Simulation summary

## In5SnSb3Te (space group P1)
r²SCAN+rVV10 results
phonon mean free path at 50% cumulative lattice thermal conductivity at 300 K (BTE, r2SCAN): 158.5 nm
relative weight of four-phonon processes in the scattering of heat-conducting phonons at 300 K (r2SCAN Boltzmann transport): 18.5 %

## Pr-Bi compound Pr<sub>4</sub>Bi<sub>3</sub> (space group I-43d)
r²SCAN+rVV10, at 300 K with vibrations results
equilibrium volume at 300 K (r2SCAN + phonons): 33.16 Å³ per atom

## Nd-Co-Al compound Nd<sub>2</sub>Co<sub>3</sub>Al<sub>9</sub> (space group Cmcm)
DFT-PBEsol results
remark: 4f moments left out
magnetic moment: 0.00 μB/atom

## copper titanium telluride Cu<sub>4</sub>TiTe<sub>4</sub> (space group I-42m), (105) face
DFT-r2SCAN results
surface energy σ: 0.50 J m⁻²